## magnesium iridium phosphide (MgIrP) (Pnma, no. 62)
DFT-r2SCAN results
free-carrier plasma frequency: 3.50 eV
rms Fermi velocity ⟨v_F²⟩^(1/2): 5.25 ×10⁵ m/s
product of electrical resistivity ρ and carrier mean free path λ: 22.1 ×10⁻¹⁶ Ω m²
ħω_p,min: 2.87 eV
ωp,max: 4.09 eV
resistivity–mean free path product along the best axis: 16.4 ×10⁻¹⁶ Ω m²

## Ca4YIn5 (P4/mmm)
DFT-r2SCAN results
free-carrier plasma frequency: 4.95 eV
rms Fermi velocity ⟨v_F²⟩^(1/2): 7.86 ×10⁵ m/s
product of electrical resistivity ρ and carrier mean free path λ: 16.7 ×10⁻¹⁶ Ω m²
ħω_p,min: 4.43 eV
ωp,max: 5.19 eV
resistivity–mean free path product along the best axis: 15.3 ×10⁻¹⁶ Ω m²

## SrMg2 (Imma)
DFT-r2SCAN results
free-carrier plasma frequency: 4.07 eV
rms Fermi velocity ⟨v_F²⟩^(1/2): 5.63 ×10⁵ m/s
product of electrical resistivity ρ and carrier mean free path λ: 17.9 ×10⁻¹⁶ Ω m²
ħω_p,min: 3.84 eV
ωp,max: 4.47 eV
resistivity–mean free path product along the best axis: 15.5 ×10⁻¹⁶ Ω m²

## intermetallic Y₃Fe₇Al₂ (R-3m, no. 166)
DFT-r2SCAN results
free-carrier plasma frequency: 3.22 eV
rms Fermi velocity ⟨v_F²⟩^(1/2): 3.21 ×10⁵ m/s
product of electrical resistivity ρ and carrier mean free path λ: 18.4 ×10⁻¹⁶ Ω m²
ħω_p,min: 2.75 eV
ωp,max: 3.99 eV
resistivity–mean free path product along the best axis: 15.4 ×10⁻¹⁶ Ω m²

## intermetallic Zr₄ZnGa (I422, no. 97)
DFT-r2SCAN results
free-carrier plasma frequency: 2.97 eV
rms Fermi velocity ⟨v_F²⟩^(1/2): 3.17 ×10⁵ m/s
product of electrical resistivity ρ and carrier mean free path λ: 19.5 ×10⁻¹⁶ Ω m²
ħω_p,min: 2.29 eV
ωp,max: 4.00 eV
resistivity–mean free path product along the best axis: 11.3 ×10⁻¹⁶ Ω m²

## intermetallic Re₃Fe₂ (P4₁32, no. 213)
DFT-r2SCAN results
free-carrier plasma frequency: 2.53 eV
rms Fermi velocity ⟨v_F²⟩^(1/2): 2.01 ×10⁵ m/s
product of electrical resistivity ρ and carrier mean free path λ: 17.0 ×10⁻¹⁶ Ω m²
current spin polarization: 35 %

## BaPtZn (Pnma)
DFT-r2SCAN results
free-carrier plasma frequency: 3.31 eV
rms Fermi velocity ⟨v_F²⟩^(1/2): 5.86 ×10⁵ m/s
product of electrical resistivity ρ and carrier mean free path λ: 27.7 ×10⁻¹⁶ Ω m²
ħω_p,min: 2.89 eV
ωp,max: 3.78 eV
resistivity–mean free path product along the best axis: 22.8 ×10⁻¹⁶ Ω m²

## Ta5WMo4 (P4/mmm)
DFT-r2SCAN results
free-carrier plasma frequency: 7.24 eV
rms Fermi velocity ⟨v_F²⟩^(1/2): 7.47 ×10⁵ m/s
product of electrical resistivity ρ and carrier mean free path λ: 7.87 ×10⁻¹⁶ Ω m²
ħω_p,min: 6.03 eV
ωp,max: 7.77 eV
resistivity–mean free path product along the best axis: 6.86 ×10⁻¹⁶ Ω m²